Computed values

| Compound | Method | Remark | E°_red (vs. SHE) [V] |
|---|---|---|---|
| aqueous half-reaction [TeOF4(OH)]⁻ + 2 H⁺ + 2 e⁻ ⇌ [TeF4(OH)]⁻ + H2O | r2SCAN-D4/SMD//B3LYP-D4 with no outer waters | the same calculation in ωB97M-V/SMD missed its lab check; the method's mean absolute error on like measurements is 0.26 V | 1.13 |